First-principles data

compound & space group & theory & result \\
\hline
LiMn$_{3}$O$_{6}$ & P2/m & r2SCAN+U & largest site-resolved magnetic moment 3.26 Bohr magnetons; J$_{s}$ 0.78 T; energy gain of the FM state over the most stable alternative spin configuration -11.3 meV per magnetic atom \\
La$_{5}$P$_{2}$S$_{3}$ & I4/mmm & r²SCAN & average volume per atom 26.5 Å³ per atom \\
RbS & Cmce & HSE06 & computed bandgap energy 3.04 eV \\
TcO(SeO4)·H2O & C2 & r²SCAN & enthalpy of formation -1.01 eV atom⁻¹ \\
orthorhombic perovskite CsSrCl$_{3}$ & - & PBE & density 2.97 g cm⁻³; atomisation energy per atom 3.68 eV atom⁻¹ \\
Hf$_{2}$CN & P4/mmm & r²SCAN & density 13.22 g cm⁻³; energy relative to competing phases 12 meV/atom; atomisation energy per atom 7.84 eV atom⁻¹; density of states at the Fermi level 0.21 per eV per atom \\
Li$_{4}$LaTe$_{3}$ & R-3m & PBE & computed bandgap energy 0.00 eV \\
BeGeF$_{4}$ & P2$_{1}$ & r2SCAN+rVV10 & density 3.15 g cm⁻³; atomisation energy per atom 4.75 eV atom⁻¹ \\
Th$_{2}$NiPt & Amm2 & r²SCAN & bulk elastic modulus 114 GPa \\
Ta$_{2}$CoOsIr$_{4}$ & P4/mmm & r²SCAN & largest site-resolved magnetic moment 1.51 Bohr magnetons; J$_{s}$ 0.00 T; absolute value of the spin polarization at E$_{F}$ 0.0 %; energy gain of the FM state over the most stable alternative spin configuration -25 meV per magnetic atom \\
LiCoPO$_{4}$ & Pna2$_{1}$ & r2SCAN+U & enthalpy of formation -2.28 eV atom⁻¹ \\
K2PbCl6 & Fm-3m & r2SCAN+rVV10 & average volume per atom 27.9 Å³ per atom \\
BaTiS3 & P63/mmc & r2SCAN+rVV10 & average volume per atom 22.6 Å³ per atom \\
MgNi5 & F-43m & r²SCAN & computed bandgap energy 0.00 eV \\
RbFeCr2O8 & C2/m & r2SCAN+U & enthalpy of formation -1.81 eV atom⁻¹ \\
UAuGe & P63/mmc & r²SCAN & largest site-resolved magnetic moment 2.56 Bohr magnetons; J$_{s}$ 0.00 T; absolute value of the spin polarization at E$_{F}$ 0.0 %; energy gain of the FM state over the most stable alternative spin configuration -35 meV per magnetic atom \\
LaAsTe & P4/nmm & PBE & density 6.60 g cm⁻³; energy relative to competing phases 74 meV/atom; atomisation energy per atom 4.44 eV atom⁻¹; density of states at the Fermi level 0.35 per eV per atom \\
MgZn2N2 & P-3m1 & r²SCAN & ε$_{∞}$ (r2SCAN) 7.22 \\
KCuMnS$_{2}$ & P4$_{2}$/mmc & r²SCAN & largest site-resolved magnetic moment 3.95 Bohr magnetons; J$_{s}$ 0.00 T; energy gain of the FM state over the most stable alternative spin configuration -165 meV per magnetic atom \\
K$_{2}$MnIrO$_{6}$ & Fm-3m & r²SCAN & average volume per atom 11.3 Å³ per atom \\
Co2O3 & Pbcn & r2SCAN+U & bulk elastic modulus 280 GPa \\
MnF & R-3m & HSE06 & enthalpy of formation -1.97 eV atom⁻¹ \\
LiMn$_{2}$Ti$_{3}$O$_{8}$ & R-3m & r²SCAN & density 4.24 g cm⁻³; energy relative to competing phases 27 meV/atom; atomisation energy per atom 6.02 eV atom⁻¹; density of states at the Fermi level 0.21 per eV per atom \\
VOF$_{3}$ & Cmcm & r2SCAN+D4 & enthalpy of formation -2.81 eV atom⁻¹ \\
PdRhSe$_{2}$I$_{2}$ & C2/m & HSE06 & computed bandgap energy 0.67 eV \\
ZrNi4Cu & F-43m & r²SCAN & enthalpy of formation -0.34 eV atom⁻¹ \\
RbTlPbO$_{2}$ & P2$_{1}$/c & r2SCAN+rVV10 & average volume per atom 21.7 Å³ per atom \\
Na$_{3}$Sr$_{2}$TaO$_{6}$ & C2/m & HSE06 & computed bandgap energy 5.25 eV \\
PtBr$_{4}$ & Fdd2 & HSE06 & computed lowest direct bandgap 0.73 eV \\
Mn2RuPt & Fm-3m & r²SCAN & average volume per atom 14.2 Å³ per atom \\
GaVMo2O6 & R3, no. 146 & r2SCAN+U+rVV10 & enthalpy of formation -2.13 eV atom⁻¹ \\
RbTlS & P4/nmm & r2SCAN+rVV10 & enthalpy of formation -0.78 eV atom⁻¹ \\